Q: What does DFT (PBEsol) give for V2MoO6 (P42/mnm)?
A: The volume per atom is 10 Å³ per atom.

Task: estimate the hybrid DFT (HSE06) result for Ni2AlGe3 (C2221).
Answer: volume per atom 14 Å³ per atom

Q: What does hybrid DFT (HSE06) give for Ag4Ga4Se7S (P1)?
A: The volume per atom is 25 Å³ per atom.

Task: estimate the rVV10 result for LiZnCl3 (C2/m).
Answer: volume per atom 22 Å³ per atom

Task: estimate the PET-OMAD-S (machine-learned potential) result for ScPt6In (P4/mmm).
Answer: volume per atom 16 Å³ per atom

Task: estimate the PET-OMat-S (machine-learned potential) result for TaTi3P4 (C2).
Answer: volume per atom 16 Å³ per atom

Q: What does MACE-MPA-0 (machine-learned potential) give for Mg2Y3ScPd6 (I4mm)?
A: The volume per atom is 19 Å³ per atom.

Task: estimate the PET-OMAD-S (machine-learned potential) result for LaRhAgGa2 (P4/nmm).
Answer: volume per atom 19 Å³ per atom

Task: estimate the DFT (r2SCAN) result for Cu4Hg2SiGeS4Se4 (P1).
Answer: volume per atom 21 Å³ per atom

Task: estimate the PET-MAD-S 1.6 (machine-learned potential) result for Ru5Rh (P-6m2).
Answer: volume per atom 14 Å³ per atom

Task: estimate the PET-OMat-S (machine-learned potential) result for Zr2Rh2In (P4/mbm).
Answer: volume per atom 19 Å³ per atom

Q: What does DFT (r2SCAN) give for Ga4AlBN4Sb2 (Cm)?
A: The volume per atom is 15 Å³ per atom.

Task: estimate the DFT (PBEsol) result for HfPt2Au (P4/mmm).
Answer: volume per atom 17 Å³ per atom

Q: What does DFT (r2SCAN) give for ZrTaC (P2/m)?
A: The volume per atom is 15 Å³ per atom.

Q: What does DFT (r2SCAN) give for Nb2Co3Zn2 (R-3m)?
A: The volume per atom is 14 Å³ per atom.

Task: estimate the DFT (PBEsol) result for Ru2PtGa3 (Cmmm).
Answer: volume per atom 14 Å³ per atom

Task: estimate the PET-OMAD-S (machine-learned potential) result for TiNb4Ge3 (I4/mcm).
Answer: volume per atom 16 Å³ per atom

Task: estimate the MACE-MPA-0 (machine-learned potential) result for Ca2Pd2Ge (C2/c).
Answer: volume per atom 22 Å³ per atom

Q: What does DFT (PBEsol) give for CsLaTe2 (R-3m)?
A: The volume per atom is 42 Å³ per atom.

Q: What does SevenNet-l3i5 (machine-learned potential) give for RbSeO4F (P-1)?
A: The volume per atom is 19 Å³ per atom.

Q: What does SOGGA give for ordered LuSe0.5S0.5 (P4/mmm)?
A: The volume per atom is 20 Å³ per atom.

Q: What does DFT (PBEsol) give for Fe4Pd2Pt3 (Fmm2)?
A: The volume per atom is 14 Å³ per atom.

Q: What does MACE-MPA-0 (machine-learned potential) give for Mg2Zr2Zn (I4/mmm)?
A: The volume per atom is 21 Å³ per atom.

Task: estimate the DFT (r2SCAN) result for TaAlF5 (C2/m).
Answer: volume per atom 12 Å³ per atom